LAK on r²SCAN geometries gives an O atom (bonded to 2 In, 1 Ga and 1 Zn at 1.85 to 2.37 Å) in amorphous InGaZnO4 of low density (4.75 g/cm³) (defect-free, quenched sample 5) (remark: such values missed their lab check; a learned potential made the glass) a C_Q(¹⁷O) of -2.01 MHz.